DFT results

An O atom (bonded to 1 In, 1 Ga and 2 Zn; 3.51 Å from the defect) at interstitial H (charge -1; as a hydroxyl; nearest metals Zn at 2.4 Å, Zn at 2.4 Å, Zn at 2.5 Å, Zn at 2.5 Å and Ga at 2.6 Å) in a-InGaZnO<sub>4</sub> (low density, 4.75 g/cc) was studied in LAK on r2SCAN geometries (remark: such values missed their lab check; a learned potential made the glass; it may ionize in a larger cell; metals trap two of the electrons, and in HSE06 such forms are almost never as stable as charge +1; the sign means little, as η is near 1), where its nuclear quadrupole coupling constant C_Q of ¹⁷O equals 3.11 MHz.
gaseous Ga(OMe)3 (name: trimethoxogallium) was studied in ωB97X-D3(BJ), where its Hirshfeld partial charge on gallium equals 0.69 e and its Hirshfeld charge on each methoxy ligand equals -0.23 e.
Within r2SCAN, intermetallic Zr<sub>2</sub>Ga (I4/mcm) is found to have a unit-cell parameter a of 6.704 angstrom and a c of 5.438 angstrom. In the lab, it shows a = 6.712, c = 5.443 Å (CuAl2 type).
a stack of HfO2/SiO2 on Si0.5Ge0.5(001) strained to Si (interface 1, the upper (001) face of Si0.5Ge0.5 against SiO2) was studied in TASK (remark: one small model of the interface; the alloy is an ordered stand-in; the same calculation in HSE06 missed its lab check), where its VBO, Si<sub>0.5</sub>Ge<sub>0.5</sub> relative to a-SiO<sub>2</sub>, E<sub>v</sub>(Si<sub>0.5</sub>Ge<sub>0.5</sub>) − E<sub>v</sub>(a-SiO<sub>2</sub>) equals 4.25 eV and its ΔE<sub>C</sub> = E<sub>C</sub>(a-SiO<sub>2</sub>) − E<sub>C</sub>(Si<sub>0.5</sub>Ge<sub>0.5</sub>) equals 3.52 eV.
the isolated neutral O–Sr diatomic system (lowest electronic state found, classical scattering, repulsive part of the potential, vs. center-of-mass energy) was studied in scalar-relativistic MP2 (remark: not checked against measurements), where its transport cross-section σ<sub>tr</sub> at E = 100 eV equals 2.62 Å², its transport cross-section σ<sub>tr</sub> at E = 300 eV equals 1.60 Å², its transport cross-section σ<sub>tr</sub> at E = 1000 eV equals 0.770 Å² and its transport cross-section σ<sub>tr</sub> at E = 3000 eV equals 0.341 Å².
the reaction Ru(cymene)(chd)* → Ru(cyclo[C(C(CH3)2)CHCHC(CH3)CHCH])(chd)* + H* on Ru(0001) precovered with 0.6 cymene per nm² (1.59 nm² cell, chd: 1,3-cyclohexadiene, cymene: p-cymene) was studied in r2SCAN+rVV10//rev-vdW-DF2 (remark: the same calculation in rev-vdW-DF2 missed its lab check on clean surfaces' barriers; any barrier to entering the layer is left out), where its transition-state energy referenced to the vapor-phase reactant equals -1.69 eV.
Within transition-state theory on optB88-vdW//r2SCAN+rVV10, the reaction Mo(CO)6 → Mo(CO)5* + CO on amorphous TiO2 with 4.1 OH per nm² (1.46 nm² cell, gas at 10 Pa) (remark: r2SCAN+rVV10 missed its lab check on sticking probabilities; one patch of a glass that a learned potential made) is found to have an activation energy of the reaction from the adsorbed state, from the local Arrhenius slope at 250 °C of 1.31 eV, a log10 of the first-order rate constant for reaction of the adsorbed species, in s⁻¹, at 250 °C of 0.1, a log10 of the reverse rate constant in s⁻¹ at 250 °C of 6.9 and a log10 of the reactive sticking coefficient at 250 °C of -9.8.
the gas-phase reaction TaF5(NH2Me) → TaF5 + MeNH2 was studied in PBE0-D3(BJ) (remark: not checked against measurements), where its bond strength as the dissociation enthalpy at T = 298 K equals 135.7 kJ mol⁻¹ and its entropy of reaction at 298 K and 1 bar equals 153 J/(mol K).
Within B2GP-PLYP-D3(BJ)//ωB97X-D3(BJ), the GaHCl⁻ + Cl dissociation channel of electron attachment to an isolated GaHCl<sub>2</sub> molecule (remark: not checked against measurements) is found to have a thermochemical reaction threshold ΔE(0 K) of 2.42 eV.
Tricarbonyl(trimethylenemethane)ruthenium adsorbed on a full inhibitor layer of tris(dimethylamino)(methyl)silane (bound by SiMe(NMe2)3 + H* → SiC5H15N2* + C2H7N; 1.4 per nm²) on amorphous SiO<sub>2</sub> with 4.1 OH/nm² (1.45 nm² surface unit cell) was studied in transition-state theory on optB88-vdW//r2SCAN+rVV10 (remark: not checked against measurements; one patch of a glass that a learned potential made; the slab has a lower form; with estimated vibrations), where its Arrhenius activation energy for molecular desorption (250 °C) equals 0.73 eV, its log10 of the molecular desorption rate constant in s⁻¹ at 150 °C equals 8.8, its log10 of the molecular desorption rate constant in s⁻¹ at 250 °C equals 10.5 and its log10 of the molecular desorption rate constant in s⁻¹ at 350 °C equals 11.6.
Within B2GP-PLYP-D3(BJ)//ωB97X-D3(BJ), the gas-phase dissociative ionization e⁻ + VCp → V⁺ + Cp + 2 e⁻ (remark: not checked against measurements) is found to have a thermochemical reaction threshold ΔE(0 K) of 10.18 eV.
A C atom (bonded to 1 H at 1.10 Å and 3 Si at 1.86 to 1.87 Å; 0.8 Å into the 4H-SiC from the interface at the C face (000-1) of 4H-SiC) in a stack of SiO2 on the polar faces of 4H-SiC (model 3) was studied in PBEsol ΔSCF on HSE06 geometries (remark: atoms' shifts narrowly missed their lab check; one small model of the interface), where its C 1s BE shift (reference: mean peak position inside the 4H-SiC) equals 0.23 eV, its C 1s core-level shift in the initial-state approximation with respect to the average line inside the 4H-SiC equals -0.18 eV and its core-hole screening contribution to the C 1s shift with respect to the average line in the interior of the 4H-SiC equals 0.41 eV.
the gas-phase reaction HfI4 + Si(OH)(OSiH3)3 → Hf(OH)I3 + SiI(OSiH3)3 (second reactant: a molecular model of a lone silanol; surface modeled: silica) was studied in r2SCAN-D4//ωB97X-D3(BJ) (remark: not checked against measurements; another of the model's groups binds in the highest saddle, which may lie too low), where its activation enthalpy ΔH‡ at 298 K for the singlet pathway from isolated reactants equals 35.2 kJ mol⁻¹.
Within r2SCAN, wurtzite-structure Al<sub>0.75</sub>Sc<sub>0.25</sub>N with 16.7% of its cation sites occupied by Y ((0001) film, +3% biaxial strain, one Al<sub>28</sub>Sc<sub>12</sub>Y<sub>8</sub>N<sub>48</sub> SQS) (remark: the same calculation in r2SCAN+rVV10 missed its lab check) is found to have an electromechanical coupling coefficient k_t² of 31.5 %.
Within r2SCAN + T-matrix and Boltzmann transport, Sb substituting for Si (Sb<sub>Si</sub>) in β-Si<sub>3</sub>N<sub>4</sub> (q = +1, defect density 1×10²⁰ cm⁻³, without phonon-carrier scattering, orientational average) (remark: this method missed its lab check on dopants that give free carriers; the defect's scattering is probably a little low; may not be converged in the phonon mesh; this method makes the pure crystal's conductivity far too high) is found to have a phonon thermal conductivity at 300 K with mean free paths limited to 20 nm by boundary scattering of 17.3 W m-1 K-1, a phonon thermal conductivity at 300 K with mean free paths limited to 100 nm by boundary scattering of 30.5 W m-1 K-1 and a phonon thermal conductivity at 300 K with mean free paths limited to 1000 nm by boundary scattering of 46.1 W m-1 K-1.
Within r2SCAN+rVV10, H<sub>2</sub>O on 1 ML H-capped Si(111) (one H atop each top Si) (molecular adsorbate, areal density 0.87 nm⁻²) is found to have a nearest nonbonded approach of adsorbate H to surface H of 1.93 angstrom and a largest O-H bond length change, adsorbed minus free molecule of 0.003 angstrom.